(101)-oriented CrAg₂Te₄ surface in Imma, terminated by a half-occupied layer of Cr over Ag by r²SCAN+rVV10 => work function φ 5.19 eV
La3Pd4Zn4 in Immm, neutral Zn vacancy, Zn-rich by r2SCAN => E_f 1.19 eV
UO2Cl2 in Pnma, S on Cl's site, in equilibrium with the phases into which the crystal would decompose by r²SCAN with HSE06 band edges => formation energy with the Fermi level at midgap 2.42 eV
(101̄2)-oriented Ca₂BaSe₃ surface in P3̄m1, terminated by Ca2BaSe3 over Ca2BaSe3 by r²SCAN+rVV10 => mean of the two principal surface stresses (tension positive) 0.9 N/m